DFT results

formula  case  functional  remark  result
Zr on Ga2AsP(110)  -  r²SCAN with HSE06 band edges  this method failed a lab check: a barrier's change between two contacts on one III–V crystal; this method failed a lab check: a barrier's change between two nitrides or other such compounds on Si or Ge  electron barrier 0.99 eV; hole barrier 0.82 eV
Cr(110)/Nb$_{2}$O$_{5}$(111) (B-type pentoxide type)  -  r²SCAN+rVV10 with HSE06 band edges  -  electron barrier 0.38 eV
6H-SiC(000$\bar{1}$)/TaNi$_{3}$ interface  -  r²SCAN with HSE06 band edges  this method failed its lab check  electron barrier 0.72 eV; hole barrier 2.19 eV
HfRh on GaAs(001)  -  r²SCAN with HSE06 band edges  this method failed its lab check  electron barrier 0.45 eV; hole barrier 0.77 eV
V$_{2}$AlC(0001) [P6$_{3}$/mmc]/NbRuSb(110) [F$\bar{4}$3m] Schottky contact  -  r²SCAN+rVV10 with HSE06 band edges  this method failed a lab check: a barrier's change between two metals on one substrate  electron barrier 0.36 eV; hole barrier 0.64 eV
GaAs(100)/HfRu interface  -  r²SCAN with HSE06 band edges  this method failed its lab check  electron barrier 0.58 eV; hole barrier 0.65 eV
NiSi(100)/Si(111) contact with Sn dopant atoms on interfacial Si sites  1.3·10¹⁴ at./cm²  r2SCAN meta-GGA  an idealized interface; this method failed its lab check  electron barrier 0.24 eV; hole barrier 0.53 eV
GaN(10$\bar{1}$0)/TiAl$_{2}$ interface  -  r²SCAN with HSE06 band edges  this method failed its lab check  electron barrier 0.72 eV; hole barrier 2.44 eV
PtCoO$_{2}$(0001) [R$\bar{3}$m]/GeO$_{2}$(10$\bar{1}$1) [P3$_{1}$21] Schottky contact  -  r²SCAN+rVV10 with HSE06 band edges  this method failed a lab check: a barrier's change between two metals on one substrate  electron barrier 0.52 eV; hole barrier 4.92 eV
Ta(110) [Im$\bar{3}$m]/Cu$_{3}$VSe$_{4}$(110) [P$\bar{4}$3m] Schottky contact  -  r²SCAN+rVV10 with HSE06 band edges  this method failed a lab check: a barrier's change between two metals on one substrate  electron barrier 0.35 eV; hole barrier 1.35 eV
Ni$_{3}$Sn$_{4}$(100) [C2/m]/BaCu$_{4}$S$_{3}$(010) [Cmcm] Schottky contact  -  r²SCAN+rVV10 with HSE06 band edges  this method failed a lab check: a barrier's change between two metals on one substrate  electron barrier 0.07 eV; hole barrier 0.80 eV
C(0001) [P6$_{3}$/mmc]/ZrO$_{2}$(111) [Fm$\bar{3}$m] Schottky contact  -  r²SCAN+rVV10 with HSE06 band edges  this method failed a lab check: a barrier's change between two metals on one substrate  electron barrier 1.42 eV; hole barrier 3.57 eV
monoclinic Pd7Se2(001) contact on rhombohedral LiCoO2(10-14)  -  r²SCAN+rVV10 with HSE06 band edges  this method failed a lab check: a barrier's change between two metals on one substrate  electron barrier 2.02 eV; hole barrier 2.23 eV
Ni2Si on GaN(000-1)  -  r²SCAN with HSE06 band edges  this method failed its lab check  electron barrier 0.89 eV; hole barrier 2.26 eV
monolayer MoS2 on RuAl(110)  -  r²SCAN+rVV10 with HSE06 band edges  this method failed a lab check: a barrier's change between two contacts, against spectra  electron barrier 0.805 eV; hole barrier 1.273 eV
4H-SiC(000$\bar{1}$)/PdCu$_{3}$ interface  -  r²SCAN with HSE06 band edges  this method failed its lab check  electron barrier 1.40 eV; hole barrier 1.74 eV
a-Tm$_{2}$O$_{3}$/4H-SiC  -  r²SCAN with hybrid band edges  a learned potential made the glass; this method failed a lab check: barrier for electrons; 4f levels left out  electron barrier -0.057 eV
P4/nmm HfSiS(001) on C2/m Al2O3(100)  -  r²SCAN+rVV10 with HSE06 band edges  this method failed a lab check: a barrier's change between two metals on one substrate  electron barrier 3.57 eV; hole barrier 3.06 eV
interstitial H at the TiN(001)/InP(001) interface  1.43·10¹⁴ at./cm²  HSE06 hybrid DFT  the Fermi level reaches a band edge; an idealized interface; the same calculation in r2SCAN failed its lab check on Si and Ge  electron barrier 0.38 eV; hole barrier 0.97 eV
ZnS(110)/Li interface  -  r²SCAN with HSE06 band edges  this method failed a lab check: a barrier's change between two contacts on one III–V crystal; this method failed a lab check: a barrier's change between two nitrides or other such compounds on Si or Ge  electron barrier -0.01 eV; hole barrier 3.36 eV
YSi(111) [Cmcm]/ZnS(110) [F$\bar{4}$3m] Schottky contact  -  r²SCAN+rVV10 with HSE06 band edges  this method failed a lab check: a barrier's change between two metals on one substrate  electron barrier 1.20 eV; hole barrier 2.20 eV
α-Ga$_{2}$O$_{3}$(0001)/MoN interface  -  r²SCAN with HSE06 band edges  this method failed its lab check  electron barrier 1.39 eV; hole barrier 3.23 eV
Fm-3m Co2MnGe(110) on P-4m2 InGaAs2(100) [zincblende (110)]  -  r²SCAN+rVV10 with HSE06 band edges  this method failed a lab check: a barrier's change between two metals on one substrate  electron barrier -0.36 eV; hole barrier 0.92 eV
Al(100) [Fm$\bar{3}$m]/Sr$_{3}$P$_{4}$(110) [Fdd2] Schottky contact  -  r²SCAN+rVV10 with HSE06 band edges  this method failed a lab check: a barrier's change between two metals on one substrate  electron barrier 0.63 eV; hole barrier 0.87 eV
NbIr(101) [P4/mmm]/MgMoN$_{2}$(0001) [P6$_{3}$/mmc] Schottky contact  -  r²SCAN+rVV10 with HSE06 band edges  this method failed a lab check: a barrier's change between two metals on one substrate  electron barrier 1.48 eV; hole barrier -0.20 eV
Bi on Ga2AsSb(001)  -  r²SCAN with HSE06 band edges  this method failed a lab check: a barrier's change between two contacts on one III–V crystal; this method failed a lab check: a barrier's change between two nitrides or other such compounds on Si or Ge  electron barrier 0.02 eV; hole barrier 0.40 eV
ScGe$_{2}$(010) [Cmcm]/VS$_{4}$(11$\bar{1}$) [C2/c] Schottky contact  -  r²SCAN+rVV10 with HSE06 band edges  this method failed a lab check: a barrier's change between two metals on one substrate  electron barrier 0.80 eV; hole barrier 0.76 eV
TaN(10$\bar{1}$0) [P$\bar{6}$m2]/InSe(0001) [P6$_{3}$/mmc] Schottky contact  -  r²SCAN+rVV10 with HSE06 band edges  this method failed a lab check: a barrier's change between two metals on one substrate  electron barrier 0.87 eV; hole barrier 0.25 eV
Si(100)/Y$_{5}$Sn$_{3}$ interface  -  r²SCAN with HSE06 band edges  this method failed its lab check  electron barrier 0.20 eV; hole barrier 0.92 eV
Cs(110) [Im$\bar{3}$m]/Al$_{4}$CO$_{4}$(110) [Cmc2$_{1}$] Schottky contact  -  r²SCAN+rVV10 with HSE06 band edges  this method failed a lab check: a barrier's change between two metals on one substrate  electron barrier 1.10 eV; hole barrier 4.11 eV
Ti$_{5}$Si$_{4}$(100) [P4$_{1}$2$_{1}$2]/Y$_{2}$SiO$_{5}$(10$\bar{1}$) [C2/c] Schottky contact  -  r²SCAN+rVV10 with HSE06 band edges  this method failed a lab check: a barrier's change between two metals on one substrate  electron barrier 2.06 eV; hole barrier 4.50 eV
6H-SiC(0001)/NiGa interface  -  r²SCAN with HSE06 band edges  this method failed its lab check  electron barrier 0.71 eV; hole barrier 2.20 eV